Task: estimate the revPBE result for rhombohedral NiFeO3 [R32].
Answer: E_form -0.9 eV per atom